[GGA-PBE] ZnGeO2 (Cmc21): hole eff. mass (directional harmonic avg.) = 0.700 m_0
[revPBE] MgCdZn2O4 (P3m1): hole eff. mass (directional harmonic avg.) = 0.727 m_0
[GLLB-SC] Be2YN2Cl (P-6m2), (0001)-plane biaxial strain: +1.6% (remark: doubtful): hole eff. mass (directional harmonic avg.) = 1.482 m_0
[GGA-PBEsol] Ba2PbSn3O9 (P4/mmm), +3% [100] uniaxial strain (remark: doubtful): hole eff. mass (directional harmonic avg.) = 1.085 m_0